Calculated properties

GaN, defect pair of scandium incorporated on the gallium sublattice and manganese incorporated on the gallium sublattice (ScGa–MnGa), charge -1, spin 5/2, about Cs symmetry, nucleus: Ga with 4 N at 1.90 to 1.97 Å, 3.18 Å from the atom with the most spin, mean of 2 alike by DD-PBE0 on HSE06 geometries → ⁶⁹Ga quadrupole coupling constant -12.3 MHz, atomic spin population (Voronoi partitioning) 0.008 electrons
beta-Ga2O3 (space group No. 12), defect pair of the gallium vacancy and calcium incorporated on the gallium sublattice (VGa–CaGa), charge -1, spin 1/2, on the Ga site with 4 O at a mean 1.84 Å and the Ga site with 6 O at a mean 2.00 Å, about C1 symmetry, nucleus: Ga with 4 O at 1.80 to 1.97 Å, 2.71 Å from the atom with the most spin by DD-PBE0 on HSE06 geometries → ⁶⁹Ga quadrupole coupling constant 47.4 MHz, atomic spin population (Voronoi partitioning) -0.003 electrons